Crystal & Space group & Case & Method & Remark & Result & experiment \\
\hline
Ge₃SSeTe(010) surface & Cm & thickness t = 10.0 Å & DFT (PBE) & - & ionization energy 4.98 eV & - \\
Bi₂TeSSe & - & 2D slab & hybrid DFT (HSE06) & - & calculated VBM–CBM gap 1.54 eV & - \\
SnSeTe & P3m1 & - & DFT (PBE) & - & density of states N(E) averaged over approximately EF ± 0.2 eV 0.499 states/eV per atom; average vF 7.006 10⁵ m/s & - \\
CuAlSnO₄ & Imma & - & DFT (PBEsol) & - & V/N 11.1 A^3/atom & - \\
α-cristobalite SiO2 & P41212 & - & HSEsol & - & calculated maximum gap around the Fermi energy 7.283 eV; calculated energy gap between occupied and unoccupied states 7.283 eV & SiO2 (amorphous, fused silica): band gap 9.0 eV (298 K) \\
Zr₃CN₂ & I4/mmm & chlorine dopant on a nitrogen site (Cl_{N}), 1 in every 10 substituted & LAK & doubtful: it includes the strain energy of another functional's geometry & ΔE_sub 3.37 eV & - \\
HfZrSi2O8 & I-4 & - & DFT (r2SCAN) & - & V/N 9.8 A^3/atom & - \\
B2 CsCl & - & neutral vacancy on the chlorine sublattice (V_{Cl}), 32-atom supercell, Cl-rich conditions & DFT (r2SCAN) & doubtful: it includes the strain energy of another functional's geometry & formation energy E_f 4.88 eV & - \\